an O vacancy near the interface of orthorhombic Hf0.5Zr0.5O2(100) on amorphous SiO2, 0.3 Å into the orthorhombic Hf0.5Zr0.5O2 from interface 2 by hybrid DFT (HSE06) (remark: one site in one model; a metastable level; the defect moves or rebonds away from this site; this method missed its lab check) => E(+2/+1) − Ev, orthorhombic Hf0.5Zr0.5O2 4.43 eV, E(+1/0) − Ev, orthorhombic Hf0.5Zr0.5O2 3.24 eV